## reaction Rh(acac)(cod)* → Rh(cyclo[CH2CH2CHCHCH2CHCHCH])(acac)* + H* on Rh(111) precovered with 4.5 C2H5 per nm², 1.57 nm² cell, acac: acetylacetonate, cod: 1,5-cyclooctadiene
harmonic transition-state theory on RPBE//rev-vdW-DF2 results
remark: may be too fast, as any rise to the separated fragments isn't counted; the reactant is unbound in this method, so this means little
log10 of the forward rate constant in s⁻¹ at 200 °C: -0.9
log10 of the forward rate constant in s⁻¹ at 300 °C: 1.4
log10 of the forward rate constant in s⁻¹ at 400 °C: 3.1

## fragmentation CHCC(a) → CH(a) + C2(a) on (10-11)-oriented ε-TaN with nitrogen termination
harmonic transition-state theory on rev-vdW-DF2 results
remark: this method missed its lab check on barriers
log10 of the forward rate constant in s⁻¹ at 200 °C: -0.8
log10 of the forward rate constant in s⁻¹ at 300 °C: 1.5
log10 of the forward rate constant in s⁻¹ at 400 °C: 3.0
base-10 logarithm of the per-site reverse rate constant in s⁻¹ at 300 °C and unit coverages: -5.0

## H$_2$* dissociation to 2 H* on Mo(321) pre-covered with 10.8 O atoms/nm², A = 1.11 nm²
harmonic transition-state theory on rev-vdW-DF2 results
remark: this method missed its lab check on clean surfaces' barriers
log10 of the forward rate constant in s⁻¹ at 200 °C: 11.4
log10 of the forward rate constant in s⁻¹ at 300 °C: 11.6
log10 of the forward rate constant in s⁻¹ at 400 °C: 11.8
log10(reaction probability per collision from the gas) at 300 °C, site blocking by the layer ignored: -0.1

## Hf(NH$_3$)Cl$_4$(ads) → HfCl$_4$(ads) + NH$_3$(ads) on mixed-terminated (Hf/N) HfN(100)
harmonic transition-state theory on RPBE//rev-vdW-DF2 results
remark: no saddle was found on the path
log10 of the forward rate constant in s⁻¹ at 200 °C: 8.4
log10 of the forward rate constant in s⁻¹ at 300 °C: 9.9
log10 of the forward rate constant in s⁻¹ at 400 °C: 11.0
base-10 logarithm of the per-site reverse rate constant in s⁻¹ at 300 °C and unit coverages: 11.3

## the reaction Si2Cl6* → SiCl2SiCl3* + Cl* on Si/Ti-terminated C54-TiSi2(131) (axes a < b < c)
harmonic transition-state theory on rev-vdW-DF2 results
remark: this method missed its lab check on barriers; the saddle is mainly another motion than the bond's breaking
log10 of the forward rate constant in s⁻¹ at 200 °C: 11.2
log10 of the forward rate constant in s⁻¹ at 300 °C: 11.4
log10 of the forward rate constant in s⁻¹ at 400 °C: 11.6
base-10 logarithm of the per-site reverse rate constant in s⁻¹ at 300 °C and unit coverages: -12.2
log10 of the probability of reaction per surface impingement from the gas at 300 °C: 0.0

## H loss from adsorbed SiH$_2$I$_2$ to give SiHI$_2$* and H* on the Co/Si termination of CoSi(100) after preadsorption of 4.3 PF$_3$/nm², A = 1.17 nm²
harmonic transition-state theory on rev-vdW-DF2 results
remark: this method missed its lab check on clean surfaces' barriers
log10 of the forward rate constant in s⁻¹ at 200 °C: 9.4
log10 of the forward rate constant in s⁻¹ at 300 °C: 10.0
log10 of the forward rate constant in s⁻¹ at 400 °C: 10.4
base-10 logarithm of the per-site reverse rate constant in s⁻¹ at 300 °C and unit coverages: 9.6
log10(reaction probability per collision from the gas) at 300 °C, site blocking by the layer ignored: -0.1

## the reaction SiH3Br* → SiH3* + Br* on Si-terminated HfSi(210) (axes b < c < a)
harmonic transition-state theory on RPBE//rev-vdW-DF2 results
remark: it probably has a faster way to split
log10 of the forward rate constant in s⁻¹ at 200 °C: 7.9
log10 of the forward rate constant in s⁻¹ at 300 °C: 8.8
log10 of the forward rate constant in s⁻¹ at 400 °C: 9.4
base-10 logarithm of the per-site reverse rate constant in s⁻¹ at 300 °C and unit coverages: 4.9
log10 of the probability of reaction per surface impingement from the gas at 300 °C: -1.0

## the reaction SiH2I2* → SiH2I* + I* on Ni/Si-terminated NiSi(111) precovered with 7.8 Ni per nm², 1.16 nm² cell
harmonic transition-state theory on rev-vdW-DF2 results
remark: this method missed its lab check on clean surfaces' barriers; the surface itself rearranges; an adsorbate has partly split; an adsorbed state may be short-lived; it may split as it lands; the path may rise further; only an estimate, as no saddle converged; further bonds break past the saddle
log10 of the forward rate constant in s⁻¹ at 200 °C: 11.9
log10 of the forward rate constant in s⁻¹ at 300 °C: 12.0
log10 of the forward rate constant in s⁻¹ at 400 °C: 12.0